First-principles data

With DFT-r2SCAN, we obtain for an N dangling bond (backed by two Si) with added H near the interface of nitrided SiO2 on Si(110) (0.2 Å into the Si from interface 2) (remark: one site in one model; the defect moves or rebonds away from this site; a lower structure may be missing; the same calculation in HSE06 missed its lab check) a binding energy (positive if bound) relative to interstitial H 5.3 Å into the amorphous SiO2 (Fermi level at the VBM of Si) of 1.60 eV, a binding energy (positive if bound) relative to interstitial H 5.3 Å into the amorphous SiO2 (Fermi level at mid-gap of Si) of 2.32 eV and a binding energy (positive if bound) relative to interstitial H 5.3 Å into the amorphous SiO2 (Fermi level at the CBM of Si) of 2.23 eV.